According to MN15-L, Ga₂Ca (R-3m) has a D(E) averaged from about 0.2 eV below to about 0.2 eV above E_F of 0.538 states/eV per atom and an average v_F of 6.721 10⁵ m/s.
At the r²SCAN+rVV10 level, FeWS2Se2 (C2/m) (on the lattice of SnWS2Se2) shows a D(E) averaged from about 0.2 eV below to about 0.2 eV above E_F of 0.591 states/eV per atom and a maximum spin magnetic moment on a single atom of 3.567 μB.
According to PBEsol, Al₃Ru₂Nb (P4/mmm) (+2.25% shear deformation between [001] and [100]) has a D(E) averaged from about 0.2 eV below to about 0.2 eV above E_F of 0.742 states/eV per atom, an energy difference ΔE with respect to the unstrained lattice of 2.793 meV per atom and a tangential stress of 2.806 GPa.
At the LDA level, ZrTiTe4 (P2/m) (-1% uniaxial strain along [001]) (remark: doubtful) shows a D(E) averaged from about 0.2 eV below to about 0.2 eV above E_F of 0.379 states/eV per atom.
At the BEEF-vdW level, SnVS₄ (I-4) shows a D(E) averaged from about 0.2 eV below to about 0.2 eV above E_F of 0.423 states/eV per atom.
At the PBEsol level, Pb₄Fe₄LaCa (P4/mmm) shows a D(E) averaged from about 0.2 eV below to about 0.2 eV above E_F of 0.758 states/eV per atom, an electron spin polarization in an energy window around E_F of -15.95 % and a maximum spin magnetic moment on a single atom of 2.621 μB.
According to HSE06, TiSc₂Mg₂ (I4/mmm) has a D(E) averaged from about 0.2 eV below to about 0.2 eV above E_F of 0.380 states/eV per atom.
According to LDA, LiMg₇ (P-6m2) has a D(E) averaged from about 0.2 eV below to about 0.2 eV above E_F of 0.375 states/eV per atom.
According to r2SCAN, AlCoSr₂ (R3m) (constrained to the Sr₂PdAl lattice) has a D(E) averaged from about 0.2 eV below to about 0.2 eV above E_F of 0.937 states/eV per atom, an average v_F of 3.149 10⁵ m/s, a modulus of rigidity (Hill average) of 7.45 GPa, an isotropic Young's modulus in the Voigt–Reuss–Hill (VRH) scheme of 19.33 GPa, an elastic modulus C11 of 37.66 GPa and an elastic modulus C12 of 18.26 GPa.
At the vdW-DF3-opt2 level, ZrSn₂SeTe₅ (P3m1) shows a D(E) averaged from about 0.2 eV below to about 0.2 eV above E_F of 0.337 states/eV per atom.
According to GW (G0W0 from PBEsol), CV₂ (P-3m1) has a D(E) averaged from about 0.2 eV below to about 0.2 eV above E_F of 0.361 states/eV per atom and an average v_F of 2.298 10⁵ m/s.
At the mBEEF level, AuAsSe (P21/m) (at 1.5 GPa) (remark: doubtful) shows a D(E) averaged from about 0.2 eV below to about 0.2 eV above E_F of 0.406 states/eV per atom.
According to PBEsol, RhNiF₆ (P312) has a D(E) averaged from about 0.2 eV below to about 0.2 eV above E_F of 0.837 states/eV per atom, an electron spin polarization in an energy window around E_F of -63.65 % and a maximum spin magnetic moment on a single atom of 1.720 μB.
At the BLYP level, AlAg₄Mg₃ (I4/mmm) (constrained to the Mg₃Pd₄Al lattice) shows a D(E) averaged from about 0.2 eV below to about 0.2 eV above E_F of 0.205 states/eV per atom.
According to OFR2, orthorhombic CuGeO₃ (+4.5% shear deformation between [001] and [100]) (remark: doubtful: the run may have ended in a false, metastable or unconverged electronic or spin state) has a D(E) averaged from about 0.2 eV below to about 0.2 eV above E_F of 0.555 states/eV per atom and a maximum spin magnetic moment on a single atom of 0.000 μB.
According to r2SCAN, Ni₂PdPtFe₆ (P4mm) has a D(E) averaged from about 0.2 eV below to about 0.2 eV above E_F of 0.654 states/eV per atom, an electron spin polarization in an energy window around E_F of -59.50 % and a maximum spin magnetic moment on a single atom of 3.184 μB.
At the SCAN level, ordered YTe₀.₅S₀.₅ (P6₃/mmc) shows a D(E) averaged from about 0.2 eV below to about 0.2 eV above E_F of 0.269 states/eV per atom.
According to r²SCAN+rVV10, Al₂Ti₅C₃ (R-3m) (+2% biaxial strain in (11-20), no Poisson relaxation) has a D(E) averaged from about 0.2 eV below to about 0.2 eV above E_F of 0.323 states/eV per atom.
At the MVS level, CdGe₃C₂ (P3m1) shows a D(E) averaged from about 0.2 eV below to about 0.2 eV above E_F of 0.293 states/eV per atom.
At the r2SCAN level, CrB-type GaLa shows a D(E) averaged from about 0.2 eV below to about 0.2 eV above E_F of 0.762 states/eV per atom and an average v_F of 2.309 10⁵ m/s.
According to mBEEF, GaZnNi₄Hf₂ (P-3m1) (under uniaxial strain of +0.8% in the [1-100] direction) has a D(E) averaged from about 0.2 eV below to about 0.2 eV above E_F of 0.615 states/eV per atom.
According to HSE06, PdSi (P6₃/mmc) (3 GPa) has a D(E) averaged from about 0.2 eV below to about 0.2 eV above E_F of 0.353 states/eV per atom and an average v_F of 9.591 10⁵ m/s.
According to r²SCAN-L, GaLu₄Mg₃ (P4/mmm) (constrained to the Mg₃Y₄Ga lattice) has a D(E) averaged from about 0.2 eV below to about 0.2 eV above E_F of 0.795 states/eV per atom.
At the r2SCAN level, CuAsSe (P2₁/m) shows a D(E) averaged from about 0.2 eV below to about 0.2 eV above E_F of 0.553 states/eV per atom.
According to PBEsol, Ti2FeCo (P4/mmm) has a D(E) averaged from about 0.2 eV below to about 0.2 eV above E_F of 0.861 states/eV per atom, an average v_F of 2.757 10⁵ m/s, an electron spin polarization in an energy window around E_F of 22.24 %, a modulus of rigidity (Hill average) of 67.80 GPa, an isotropic Young's modulus in the Voigt–Reuss–Hill (VRH) scheme of 181.7 GPa and an elastic modulus C11 of 310.4 GPa.
At the HSE12s level, CuAg₇ (P4/mmm) (biaxially strained by +2% in the (110) plane) shows a D(E) averaged from about 0.2 eV below to about 0.2 eV above E_F of 0.236 states/eV per atom.
At the rVV10 level, MnTe (P4/nmm) (remark: not the ground state) shows a D(E) averaged from about 0.2 eV below to about 0.2 eV above E_F of 0.850 states/eV per atom, an electron spin polarization in an energy window around E_F of 40.30 % and a maximum spin magnetic moment on a single atom of 1.724 μB. Experiment gives MnTe (NiAs type, P63/mmc) an ordered moment of 5 μB (for Mn).
At the HSE06 level, RhPd₂Fe (I-4m2) shows a D(E) averaged from about 0.2 eV below to about 0.2 eV above E_F of 0.550 states/eV per atom, an electron spin polarization in an energy window around E_F of -57.65 % and a maximum spin magnetic moment on a single atom of 3.611 μB.
According to r²SCAN+D3(BJ), TaWS₄ (P-6m2) has a D(E) averaged from about 0.2 eV below to about 0.2 eV above E_F of 0.388 states/eV per atom, a modulus of rigidity (Hill average) of 36.98 GPa, an isotropic Young's modulus in the Voigt–Reuss–Hill (VRH) scheme of 92.20 GPa, an elastic modulus C11 of 229.7 GPa, an elastic modulus C12 of 66.59 GPa and an elastic modulus C13 of 8.34 GPa.
At the LDA level, NiCr₂B₂ (Immm) shows a D(E) averaged from about 0.2 eV below to about 0.2 eV above E_F of 0.585 states/eV per atom.
According to optB86b-vdW, CaPdGa2Ge (I4mm) has a D(E) averaged from about 0.2 eV below to about 0.2 eV above E_F of 0.329 states/eV per atom.
According to WC, Fe₅Si (P-3m1) (biaxially strained by -0.5% in the (0001) plane) has a D(E) averaged from about 0.2 eV below to about 0.2 eV above E_F of 0.764 states/eV per atom, an electron spin polarization in an energy window around E_F of -16.81 %, a maximum spin magnetic moment on a single atom of 2.359 μB, an energy difference ΔE with respect to the unstrained lattice of 0.913 meV per atom and an avg. in-plane stress (+ = tension) of -2.362 GPa.